DFT results

crystal  theory  remark  valence band discontinuity ΔEv (positive if higher in CdGeAs2) [eV]  conduction band discontinuity ΔEc (positive if higher in CdGeAs2) [eV]
CdGeAs2 (110)/AgGaSe2 (110) stack, lattice match 3  r2SCAN+rVV10 with HSE06 band edges  this method missed its lab check  0.73  -0.20